formula	space group	case	method	result
K2WO4	Fd-3m	temperature: 300	Boltzmann equation in PET-MAD, on a structure that the potential relaxed and DFT didn't	mean lattice thermal conductivity κ_L at 300 K (BTE, machine learning potential) 1.71 W/(m·K); lattice thermal conductivity (LTC) along the highest-LTC direction, MLFF-based BTE, 300 K 1.71 W/(m·K); Boltzmann-transport lattice thermal conductivity κ_l along the poorest-conducting direction at 300 K from a machine-learned force field 1.71 W/(m·K); directionally averaged lattice thermal conductivity κ_L of the isotopically pure crystal at 300 K from the phonon BTE with an ML potential 1.73 W/(m·K); avg. phonon linewidth/frequency (300 K, BTE, ML potential) 4.6 %; fractional contribution of the wave-like channel to κ_ph at T = 300 K from the BTE using a machine-learning potential (MLP) 17 %
orthorhombic PtPd2LiH2	Pmm2	-	DFT (r2SCAN)	average volume per atom 10.4 Å^3/atom
Y2Ni2Ga7Ge	I4mm	-	r2SCAN, for the best-conducting or the mean polarisation	lowest plasmon energy for the most conductive or the average polarisation 14.87 eV
orthorhombic ordered Hg0.5Cd0.5TiO3	Pmn21	-	DFT (r2SCAN)	net magnetic moment μ 0.00 μ_B/atom